Simulation summary

Fe2BiO (I41/amd) by r2SCAN -> ΔHf -0.3 eV per atom